Calculated properties

Crystal; Symmetry; Case; Functional; Result
VCoO₄; Cmmm; -; SevenNet-0 (machine-learned potential); "shear modulus (Hill average) 25.90 GPa; Young's modulus (Hill average) 71.95 GPa"
ordered W₀.₅Mo₀.₅SSe; -; atomically thin sheet, both in-plane lattice constants changed by +2.25%; HSE06@PBE; electron affinity 3.93 eV